- adsorbed N(CH₃)₃ on Al-terminated NiAl(100): optB88-vdW//rev-vdW-DF2 (remark: the same calculation in rev-vdW-DF2 missed its lab check on binding energies) adsorption Gibbs free energy ΔG_ads(T, p) at T = 200 °C and p = 10 Pa, harmonic approximation 0.06 eV, adsorption Gibbs free energy ΔG_ads(T, p) at T = 300 °C and p = 10 Pa, harmonic approximation 0.31 eV, adsorption Gibbs free energy ΔG_ads(T, p) at T = 400 °C and p = 10 Pa, harmonic approximation 0.56 eV